In2Ga2N3Sb in P1 was studied in SCAN, where its DOS within ~0.2 eV of E_F equals 0.193 states/eV per atom.
Experimentally, unstrained LiMnPO4 (olivine, Pnma) has an ordered moment of 5.2 μB (for Mn, neutron diffraction). LiMnPO4 in Pnma (-3% uniaxial strain along [001]) was studied in DFT (PBEsol) (remark: not the ground state), where its harmonic average of the effective mass of holes over crystal directions equals 3.141 m_0, its largest local magnetic moment (spin contribution) equals 4.499 μB, its strain-induced change in total energy equals 4.771 meV per atom and its uniaxial stress (tension positive) equals -4.522 GPa.